DFT results

[rVV10] GeSiC (space group P3m1), neutral C on the Ge site (next to 4 C), 24-atom cell, from the pure elements (remark: doubtful: it includes the strain energy of another functional's geometry): formation energy E_f = 2.54 eV
[PET-MAD-S 1.6 (machine-learned potential)] Be2Ir4GaAl (space group R-3m), neutral Ir vacancy (next to 1 Al, 4 Be and 3 Ga), 32-atom cell, from the pure elements: formation energy E_f = 1.72 eV
[PBE+D3(BJ)] Ba₃SrSi₈ (space group R32), neutral H interstitial, 24-atom cell, from the pure elements (remark: doubtful: it includes the strain energy of another functional's geometry): formation energy E_f = 0.11 eV
[LDA] Pb4SnS5 (space group Immm), neutral S vacancy (site 3 of 3), 30-atom cell, from the pure elements: formation energy E_f = 2.21 eV
[GGA-PBE] Ag₂Al₅ (space group R-3m), neutral N interstitial, 28-atom cell, Ag-rich (remark: doubtful: it includes the strain energy of another functional's geometry): formation energy E_f = -0.74 eV
[GGA-PBEsol] CsBrF4 (space group Immm), neutral Cs vacancy, 24-atom cell, from the pure elements: formation energy E_f = 5.58 eV
[PBE+D3(BJ)] TaSnSe₄ (space group P-3m1), neutral F interstitial, 24-atom cell, from the pure elements: formation energy E_f = -1.58 eV
[GGA-PBEsol] MgTaNbO₆ (space group P-42₁m), neutral Ta on the Mg site, 36-atom cell, from the pure elements (remark: doubtful): formation energy E_f = 1.89 eV